We ran r²SCAN+rVV10//rev-vdW-DF2 on the reaction Ru(cymene)(chd)* → Ru(chd)* + cymene* on Ru(0001) precovered with 10.1 H per nm² (1.59 nm² cell, chd: 1,3-cyclohexadiene, cymene: p-cymene) (remark: the same calculation in rev-vdW-DF2 missed its lab check on clean surfaces' barriers; the search may have missed a lower arrangement of the layer; the path may rise further; any barrier to entering the layer is left out; only an estimate, as no saddle converged) and found that its E$_{TS}$ − E(gas-phase reactant) is -0.88 eV.

When the reaction MoO2Br2* → MoO2Br* + Br* on Mo(110) precovered with 10.7 NH per nm² (1.12 nm² cell) is calculated with rev-vdW-DF2 (remark: this method missed its lab check on clean surfaces' barriers; the barrier may be far too high, as the path may not begin at the reactant's lowest pose; the saddle has no imaginary mode on a rigid slab; the layer rearranges into a higher form than its reference, and a lower one may exist), the E$_{TS}$ − E(gas-phase reactant) is -1.94 eV and the transition-state energy relative to that on the clean surface, both referenced to the gas phase is 3.24 eV.

When HCl* dissociation into Cl* and H* on CO-covered Rh(111) (CO coverage 7.9 nm⁻²) (1.01 nm² cell) is calculated with r²SCAN+rVV10//rev-vdW-DF2 (remark: the same calculation in rev-vdW-DF2 missed its lab check on clean surfaces' barriers; any barrier to entering the layer is left out; the slab's lower magnetic state isn't used), the E$_{TS}$ − E(gas-phase reactant) is -0.29 eV.

We ran optB88-vdW//rev-vdW-DF2 on O$_2$ dissociation (O$_2$* → 2 O*) on Ir(111) with 3.1 preadsorbed acac ligands per nm² (1.61 nm² cell, acac: acetylacetonate) (remark: the same calculation in rev-vdW-DF2 missed its lab check on clean surfaces' barriers; the layer has a lower arrangement that the search missed; the barrier may be far too high, as the path may not begin at the reactant's lowest pose; counts from the reactant's rearranged layer; the top may be too high, as its layer is in a higher form than the reactant's; the search may have missed a lower arrangement of the layer; any barrier to entering the layer is left out) and found that its E$_{TS}$ − E(gas-phase reactant) is -1.22 eV.

We ran RPBE//rev-vdW-DF2 on the reaction CO2* → CO* + O* on Si-terminated tetragonal MoSi2(112) precovered with 7.3 O per nm² (1.24 nm² cell) (remark: the layer has a lower arrangement that the search missed; the surface itself rearranges; counts from the reactant's rearranged layer; the top may be too high, as its layer is in a higher form than the reactant's; may include a further rebuilding of the surface; any barrier to entering the layer is left out; only an estimate, as no saddle converged) and found that its E$_{TS}$ − E(gas-phase reactant) is 0.24 eV.